Calculations on the (100) face of LaMnAs in P4/nmm (4.0 Å thick) with r2SCAN+rVV10 yield a maximum site-projected spin moment of 1.394 μB.
With DFT-PBEsol, we obtain for a (001) film of CoFe (about 8 Å thick ({110} on the underlying cubic axes)) a unit-cell parameter a of 2.781 Å, a b-axis length of 3.954 Å, an average distance from each atom to its closest neighbor of 2.370 Å and a thickness between the outermost atoms of 5.822 Å.